Simulation summary

a collision-limit estimate on r2SCAN-D4//PBE0-D3(BJ) run on gas-phase reaction In(CF3)3 → In(CF3)2 + CF3 (remark: not checked against measurements) finished: log10 of an upper bound on the high-pressure rate constant in s⁻¹ (200 °C) = -4.6, log10 of an upper bound on the high-pressure rate constant in s⁻¹ (300 °C) = -0.5, log10 of an upper bound on the high-pressure rate constant in s⁻¹ (400 °C) = 2.3
a collision-limit estimate on r2SCAN-D4//PBE0-D3(BJ) run on gas-phase reaction MoCl2(OH)3 → MoCl2(OH)2 + OH (remark: not checked against measurements) finished: log10 of an upper bound on the high-pressure rate constant in s⁻¹ (200 °C) = -15.7, log10 of an upper bound on the high-pressure rate constant in s⁻¹ (300 °C) = -9.8, log10 of an upper bound on the high-pressure rate constant in s⁻¹ (400 °C) = -5.7
a collision-limit estimate on CCSD(T)//PBE0-D3(BJ) run on gas-phase reaction BCl2(OH) → BCl(OH) + Cl (remark: not checked against measurements) finished: log10 of an upper bound on the high-pressure rate constant in s⁻¹ (200 °C) = -37.6, log10 of an upper bound on the high-pressure rate constant in s⁻¹ (300 °C) = -28.1, log10 of an upper bound on the high-pressure rate constant in s⁻¹ (400 °C) = -21.4
a collision-limit estimate on ωB97M(2)//PBE0-D3(BJ) run on the gas-phase reaction AlH2(OEt) → AlH(OEt) + H (remark: not checked against measurements) finished: log10 of an upper bound on the high-pressure rate constant in s⁻¹ (200 °C) = -22.5, log10 of an upper bound on the high-pressure rate constant in s⁻¹ (300 °C) = -15.7, log10 of an upper bound on the high-pressure rate constant in s⁻¹ (400 °C) = -10.8